{"formula": "KBe2BO3F2", "sg": "No. 155", "case": "[11-20] axis strained uniaxially by +1.6%", "xc": "DFT (PBEsol)", "lattice parameter c [angstrom]": 18.67, "density [g/cm³]": 2.385, "mean distance to the closest neighbouring atom [angstrom]": 1.597, "minimum first-shell coordination distance d_min of B [angstrom]": 1.377, "d_max from B to its first coordination shell [angstrom]": 1.380, "mean transverse normal strain [%]": -0.546, "measured": "unstrained KBe2BO3F2 (R32): a = 4.427, c = 18.744 Å, density = 2.4 g/cm³ (single crystal)"}